First-principles data

La2C3 (space group C2/m) / DFT (PBEsol) / ω_log 18.8 meV / intrinsic London penetration depth 55 nm / intrinsic coherence length ξ_0 90 nm / relative spread of the superconducting gap Δ_k across the Fermi surface 75 % / λ × mean-squared phonon energy 830 meV²
LuCu4Ag (space group F-43m) / DFT (PBEsol) / ω_log 14.9 meV / λ × mean-squared phonon energy 83 meV²
Li2ZnGa (space group F-43m) / DFT (PBEsol) / ω_log 18.8 meV / intrinsic London penetration depth 31 nm / intrinsic coherence length ξ_0 11128 nm / λ × mean-squared phonon energy 233 meV²
AlB2-type NbB2 / DFT (PBEsol) / ω_log 33.0 meV / intrinsic London penetration depth 30 nm / intrinsic coherence length ξ_0 80 nm / relative spread of the superconducting gap Δ_k across the Fermi surface 50 % / λ × mean-squared phonon energy 1462 meV²